Simulation summary

formula  space group  case  method  remark  result
amorphous 3:2:1 indium-gallium-zinc oxide  -  Zn atom (bonded to 4 O; 2.64 Å from the defect) at interstitial H (charge -1; as a hydroxyl; nearest metals Ga at 2.5 Å, In at 2.6 Å, Zn at 2.6 Å, Zn at 3.0 Å and In at 3.1 Å)  HSE06 on r2SCAN geometries  such values missed their lab check; a learned potential made the glass; it may ionize in a larger cell; metals trap two of the electrons, and in HSE06 such forms are almost never as stable as charge +1; includes a lasting rearrangement of the glass  C_Q (e²qQ/h) of ⁶⁷Zn 27.4 MHz
bixbyite In2O3  -  phosphorus interstitial (P_{i}), charge +5, no free-carrier scattering, 1e20 defects/cm³, 300 K, relaxation-time approximation  HSE06 (partly with r2SCAN force constants) + T-matrix and Boltzmann transport  the same calculation in r2SCAN missed its lab check on dopants that give free carriers; the defect's scattering is probably a little low; rough, as an atom is too loosely held to be harmonic  upper cutoff frequency for 50% of the cumulative phonon thermal conductivity 1.2 THz; phonon mean free path (MFP) at which cumulative κ reaches 50% of the total 28 nm
amorphous 3:1:2 indium-gallium-zinc oxide  -  Ga atom (bonded to 4 O; 3.07 Å from the defect) at an O vacancy with one H 2.0 Å away (charge -1; as H on metal; the missing O was bonded to 3 In; the metals nearest to the vacant site are In at 1.7 Å, In at 1.7 Å, In at 2.2 Å, Ga at 3.6 Å and Ga at 3.6 Å)  LAK on r2SCAN geometries  such values missed their lab check; a learned potential made the glass; metals trap two of the electrons, and in HSE06 such forms are almost never as stable as charge +1  ⁷¹Ga quadrupole coupling C_Q (eQV_zz/h) -12.2 MHz
cyclo[C(CO)CHCHCHCH] adsorbed on Rh(100)  -  -  RPBE//rev-vdW-DF2  the same calculation in rev-vdW-DF2 missed its lab check  adsorption energy E_ads (negative = bound) -2.25 eV; formation energy referenced to gas-phase H2O, CH4 and H2 7.53 eV
amorphous-phase Ga2O3  -  O atom (bonded to 3 Ga; 3.27 Å from the defect) at an O vacancy holding one H (charge +1; as H on metal; the missing O was bonded to 3 Ga; nearest metals Ga at 1.8 Å, Ga at 2.1 Å, Ga at 2.4 Å, Ga at 3.2 Å and Ga at 3.5 Å)  LAK on r2SCAN geometries  such values missed their lab check; a learned potential made the glass  ¹⁷O C_Q 6.02 MHz
the reactant complex of the gas-phase abstraction ScCp2Cl + H → ScCp2 + HCl  -  doublet  ωB97X-D3(BJ)  -  S − ΣS(free reactants) at 298 K, 1 bar -99.5 J/(mol K); additional inter-reactant Sc–H bond distance 2.03 Å; Sc–H Mayer BO (additional inter-reactant bond) 0.43; q_Hirshfeld (first reactant fragment) 0.00 e; net spin population on the first reactant fragment 0.56
amorphous SiO2 with a surface OH density of 4.1 nm⁻²  -  P atom (in ClOP; bonded to O and Cl, and to 2 O of the surface) of the adsorbed product of the step O-H* + O-POCl2* → (O)2POCl* + HCl (earlier: POCl3 binds at O-H and loses Cl as HCl), coverage 0.69 per nm²  PBEsol ΔSCF on r2SCAN+rVV10 geometries  its lab check passed, but had no case like this; one small patch, and a learned potential made the glass; the surface is metastable, as it has a lower form; the product may have lower forms  binding energy Eb of the phosphorus 2p3/2 level with respect to the vacuum level of the surface without adsorbates (calibrated to one measured line) 140.37 eV
cubic Cu  Fm-3m, cubic  randomly distributed substitutional Re on Cu sites, 2.9 per 100 lattice sites  r2SCAN on PBEsol geometries  -  approximate Cu share of the projected DOS at the Fermi level 84 %; approximate Re share of the projected DOS at the Fermi level 16 %
anatase TiO2  I41/amd, tetragonal  iron incorporated on the titanium sublattice (Fe_{Ti}), net spin 4 μB at charge +2 and 3 μB at charge +1  HISS  the same atoms are lower as another defect; the spin is unsure; a lower electronic state was found; such values missed their lab check  Franck–Condon shift dFC in charge state +2, from the geometry of charge state +1 1.28 eV; Huang–Rhys factor in charge state +2, starting from the geometry of charge state +1 28; ħΩ (charge +2, +2/+1 configuration coordinate) 41 meV; Franck–Condon shift dFC in charge state +1, from the geometry of charge state +2 1.35 eV; Huang–Rhys factor in charge state +1, starting from the geometry of charge state +2 27; ħΩ (charge +1, +2/+1 configuration coordinate) 46 meV
the gas-phase ligand exchange Rh(hfac)(CO)2 + Si2H6 → RhH(CO)2 + CF3C(O)CHC(CF3)OSiH2SiH3  -  hfac: hexafluoroacetylacetonate  ωB97M-V//ωB97X-D3(BJ)  not checked against measurements  relative enthalpy ΔH of the singlet TS in step 2 of 2 at 298 K (separated reactants as zero) 102.1 kJ mol⁻¹
amorphous 3:1:1 indium-gallium-zinc oxide  -  Zn atom (bonded to 4 O; 3.29 Å from the defect) at an O vacancy (charge +2; the missing O was bonded to 4 In; nearest metals In at 2.2 Å, In at 2.4 Å, In at 2.5 Å, In at 2.8 Å and Zn at 3.3 Å)  DFT (r2SCAN)  not checked against measurements; a learned potential made the glass; includes a lasting rearrangement of the glass; without the cell's charged background, about 0.2 eV higher per unit of positive charge; with the core hole its sign may differ  Zn 1s XPS binding energy shift (initial-state approximation) referenced to the mean of all Zn sites in the defect-free film -0.51 eV; initial-state Zn 1s core-level shift (CLS) from the same atom's binding energy in the pristine structure -0.06 eV
zinc blende AlN co-doped with 16.7% B and 16.7% Gd on the cation sites  -  stress-free, one quasi-random Al32B8Gd8N48 cell  DFT (PBEsol)  not checked against measurements; sensitive to the k-mesh or electronic state  energy relative to the wurtzite-type (B4) structure 50.2 meV per formula unit
monoclinic HfO2  -  complex of niobium incorporated on the hafnium sublattice and indium incorporated on the hafnium sublattice (Nb_{Hf}–In_{Hf}), charge +1, spin 1/2, about C1 symmetry, nucleus: Hf with 7 O at 2.04 to 2.23 Å, 2.23 Å from the atom with the most spin  r2SCAN on HSE06 geometries  the isotropic part lacks core polarization  ¹⁷⁷Hf isotropic hyperfine parameter a_iso -14.2 MHz; dipolar ¹⁷⁷Hf hyperfine coupling constant T (A∥ = a_iso + 2T) -0.63 MHz
initially unpassivated GaAs(110) with bromine adsorbed to an areal density of 1.5 atoms/nm²  -  reaction HBr(g) → Br(surface) + 1/2 H2(g), 1.35 nm² cell  r2SCAN+rVV10  this method missed its lab check on metals  mean energy change of the reaction on going from zero to this coverage -0.95 eV
hydroxylated hexagonal La2O3(0001) (10.0 OH/nm²)  -  surface O atom (bonded to H and 3 La, and to Zr of the adsorbate; donating an H bond to O; 0.1 Å below the adsorbate-free surface's top heavy atom) beside the adsorbed product of the step O-Zr(NMe2)3* + H2O → O-Zr(NMe2)2(OH)* + HNMe2 (earlier: Zr(NMe2)4 binds at O-H and loses NMe2 as HNMe2), coverage 0.83 per nm²  HSE06 ΔSCF on r2SCAN+rVV10 geometries  its lab check passed, but had no case like this; one of several forms of this termination; the surface is metastable, as it has a lower form; the substrate's O line converged slowly; the product may have lower forms; a little less sure, as it converged slowly  binding energy offset of the oxygen 1s photoemission peak from the substrate's own peak 2.11 eV
CHOH(ads) on Ir(111) with an initial EtCp coverage of 1.9 per nm²  -  1.61 nm² cell  optB88-vdW//rev-vdW-DF2  the same calculation in rev-vdW-DF2 missed its lab check on clean surfaces; the clean surface's cell may differ in width  change in E_ads with respect to the pristine surface (positive = less strongly bound) 0.16 eV
reactant-side complex (gas-phase protolysis, RuCl2(CO)3 + HI → RuClI(CO)3 + HCl)  -  singlet  ωB97X-D3(BJ)  -  scissile Ru–Cl bond distance 2.38 Å; ruthenium-chlorine bond order from Mayer analysis for the bond that the reaction breaks 0.83; scissile H–I bond distance 1.62 Å; hydrogen-iodine bond order from Mayer analysis for the bond that the reaction breaks 0.93; distance between the Ru and I atoms that become bonded in the reaction 2.72 Å; Ru-I Mayer bond order (bond formed by the reaction) 0.56
homogeneous gas-phase protolytic reaction between GaClF2 and HCl producing GaCl2F and HF  -  -  PBE0-D3(BJ)//ωB97X-D3(BJ)  the same calculation in ωB97M-V missed its lab check on activation energies; the saddle lies below the separated products  enthalpy of the singlet transition state relative to the separated reactants at 298 K -38.0 kJ mol⁻¹
Cd–Te oxidation by H2O2(aq) in CdTe modeled as the Cd(OH)(H2O)2-TeH cluster  -  3 further explicit waters, etchant at 1 mol/L, multistep oxidation  ωB97M-V/SMD//B3LYP-D4  this method missed its lab check; a structure keeps a stray imaginary mode; includes the metal's uptake of water; the metal may hold too few waters  Gibbs energy of the fourth transition state relative to the separated reactants (Te-O forms and 2 H transfers, 25 °C) -156.2 kJ/mol; Gibbs energy of the fourth intermediate relative to the separated reactants (with the bond whole and a new group other than water on the metal after the oxidant has split, 25 °C) -171.2 kJ/mol; Gibbs energy of the hydrogen-transfer transition state TS5 referenced to infinitely separated reactants at 25 °C -170.2 kJ mol⁻¹; Gibbs energy of the fifth intermediate relative to the separated reactants (with the bond whole and a new group other than water on the metal after the oxidant has split, 25 °C) -183.6 kJ/mol; Gibbs energy of the sixth transition state relative to the separated reactants (2 H transfers, 25 °C) -165.5 kJ/mol; Gibbs energy of the sixth intermediate relative to the separated reactants (with the bond whole and a new group other than water on the metal after the oxidant has split, 25 °C) -182.2 kJ/mol
wurtzite AlN  -  complex of lithium incorporated on the aluminum sublattice and gallium incorporated on the aluminum sublattice (Li_{Al}–Ga_{Al}), charge 0, spin 1, about Cs symmetry, nucleus: N with 3 Al at 1.83 to 1.86 Å and 1 Li at 1.90 Å, 3.4 Å from the atom with the most spin, mean of 2 alike  PBEsol on HSE06 geometries  -  isotropic hyperfine parameter A_iso of ¹⁴N 2.46 MHz; nitrogen-14 anisotropic hyperfine parameter (A∥ − a)/2 3.07 MHz; ¹⁴N NQCC -0.62 MHz; spin-up minus spin-down electron count in the atom's Voronoi cell 0.145 electrons
bare Mo(110)  -  C atom (bonded to O and Co) of intact adsorbed Co(CO)3(NO), coverage 0.89 per nm²  PBEsol ΔSCF on r2SCAN+rVV10 geometries  its lab check passed, but had no case like this  C 1s BE (vs. EF, one-point calibration to experiment) 285.88 eV
a bilayer of PtSSe (S-Pt-Se from the bottom) on PtSe2 in AbC BcA stacking  -  sites lettered from the bottom, anions in capitals, strained to a common lattice  HSE06 on r2SCAN+rVV10 geometries  not checked against measurements  VBM relative to the vacuum level above (at 0.24 of the way from Γ to K) -5.327 eV; fraction of the VBM probability density in layer 1 from the bottom 67 %; fraction of the VBM probability density in layer 2 from the bottom 33 %; vacuum-aligned CBM (top-side vacuum, 0.48 of the way from Γ to M) -4.001 eV; wavefunction weight on layer 1 from the bottom at the conduction band edge Ec 17 %; wavefunction weight on layer 2 from the bottom at the conduction band edge Ec 83 %
orthorhombic (Pca2_1) Hf0.5Zr0.5O2(001) ferroelectric capacitor with Mo(110) electrodes at zero bias  -  8 cation planes thick, ordered alloy, bcc Mo strained to fit the film, abrupt single-domain model, polarization counted from cubic fluorite, with Mg in place of all the outermost cations and 1 O removed for each outermost cation at its top interface, polarized away from the top interface, at the interface that the polarization points toward  r2SCAN+rVV10  not checked against measurements; the film became distorted at an interface; the film reconstructed here  areal density of contacts between oxygen in the film and molybdenum in the electrode 11.4 per nm²; shortest contact distance between film O and electrode Mo atoms 2.11 Å; mean contact distance d(O_film–Mo_electrode) 2.17 Å; areal density of contacts between hafnium in the film and molybdenum in the electrode 13.9 per nm²; shortest contact distance between film Hf and electrode Mo atoms 2.80 Å; mean contact distance d(Hf_film–Mo_electrode) 3.31 Å
alpha-Al2O3  -  complex of zinc incorporated on the aluminum sublattice and carbon incorporated on the aluminum sublattice (Zn_{Al}–C_{Al}), charge +1, spin 1/2, about C1 symmetry  PBEsol on HSE06 geometries  -  total spin population on the Al atoms 0.00 electrons; total spin population on the C atoms 0.00 electrons; total spin population on the O atoms 0.94 electrons; total spin population on the Zn atoms 0.06 electrons
amorphous 5:1:6 indium-gallium-zinc oxide  -  O atom (of a hydroxyl; neighbours Zn at 1.96 Å (which has 4 O), Zn at 1.99 Å (4 O), In at 2.18 Å (4 O); H at 1.008 Å; 1.01 Å from the defect) at interstitial H (charge +1; as a hydroxyl; nearest metals Zn at 2.4 Å, Zn at 2.4 Å, In at 2.6 Å, Ga at 2.7 Å and In at 2.9 Å)  r2SCAN ΔSCF  a learned potential made the glass; without the cell's charged background, about 0.2 eV higher per unit of positive charge  O 1s BE shift vs. mean O BE of the defect-free film 1.95 eV
amorphous In-Ga-O with In:Ga = 1:1  -  O atom (bonded to 1 In and 2 Ga; 3.40 Å from the defect) at an O vacancy holding two H (charge +2; as one H on metal and a hydroxyl; the missing O was bonded to 3 Ga; nearest metals Ga at 1.9 Å, Ga at 2.0 Å, Ga at 2.4 Å, In at 3.3 Å and Ga at 3.3 Å)  LAK on r2SCAN geometries  such values missed their lab check; a learned potential made the glass  ¹⁷O C_Q 4.81 MHz
hexagonal GaN  -  complex of manganese incorporated on the gallium sublattice and magnesium incorporated on the gallium sublattice (Mn_{Ga}–Mg_{Ga}), charge +1, spin 1, about Cs symmetry, nucleus: Mn with 4 N at 1.76 to 1.82 Å, part of the defect and with the most spin  hybrid DFT (HSE06)  -  spin-up minus spin-down electron count in the atom's Voronoi cell 2.207 electrons; s-orbital spin population in the atom's PAW sphere 0.016 electrons; l = 1 component of the spin population in the atom's PAW sphere -0.008 electrons; d-projected spin magnetization within the atom's PAW sphere 2.171 electrons
Cl-covered Ge(001)-2×1  -  reaction PH3(g) + Cl* → PH2* + HCl(g) (exchange with a surface group; the two bonds swap partners) at a surface Sn atom next to Ge, 2.56 nm² cell  ωB97M-V//r2SCAN+rVV10 with a CCSD(T) cluster correction  not checked against measurements  E_ads before reaction (negative = bound) -0.20 eV; net reaction energy including product desorption, from separated reactants to separated products 0.09 eV; reaction energy ΔE, separated reactants → adsorbed products (before desorption) -0.01 eV; ΔE_des of the gaseous product 0.10 eV
amorphous Ga-Zn-O with Ga:Zn = 5:1  -  O atom (bonded to 3 Ga; 3.73 Å from the defect) at an O vacancy holding two H (charge +2; as one H on metal and a hydroxyl; the missing O was bonded to 3 Ga; nearest metals Ga at 1.6 Å, Ga at 2.6 Å, Ga at 3.0 Å, Ga at 3.3 Å and Ga at 3.3 Å)  HSE06 on r2SCAN geometries  such values missed their lab check; a learned potential made the glass  ¹⁷O C_Q 7.06 MHz
InGaAs2  -  recoiling Ga atom, CuAu-ordered zinc blende structure, bonded to 4 As, 144-atom cell at 0 K, kicked along [0.79 -1 -0.08], 30° from pointing at a bonded neighbour, on a line that passes 0.6 Å from the Ga atom 4.1 Å ahead, one trajectory after a recoil of 13.1 eV  RPBE on r2SCAN geometries  not checked against measurements  stored energy of the relaxed damage 3.88 eV
ZnF2(110) with one added ZnF2 unit  -  reaction Zn(PMe3)* + PMe3(g) → Zn(PMe3)2* at the added Zn atom (originally bonded to 5 F), 1.65 nm² cell  r2SCAN+rVV10  not checked against measurements; a state may be metastable  ΔE_rxn for the ligand-uptake step -1.12 eV
out-diffusion of H at the δ-Ni2Si(100) surface terminated by Ni  -  axes b < a < c, the most weakly bound atom of an adsorbed layer of 9.6 H atoms/nm² (5 per cell), with the others left on the surface, from its most stable site up to 2.15 Å deep to that on the surface, no tunneling  BEEF-vdW + harmonic transition-state theory on rescaled rev-vdW-DF2 geometries and vibrations  not checked against measurements  log₁₀(k/s⁻¹) at 200 °C 9.2; log₁₀(k/s⁻¹) at 300 °C 9.9; log₁₀(k/s⁻¹) at 400 °C 10.4